Task: estimate the PBEsol result for Ca2FeSbO6 in P2_1/m (at 4.5 GPa) (remark: not the ground state).
Answer: total magnetic moment per atom 0.5 μB/atom

Measurements on unstrained Fe (Im-3m) find a saturation moment per atom of 2.22 μB (bulk).
Q: What does r2SCAN give for bcc iron (+1% biaxial strain in the (001) plane)?
A: The total magnetic moment per atom is 2.6 μB/atom.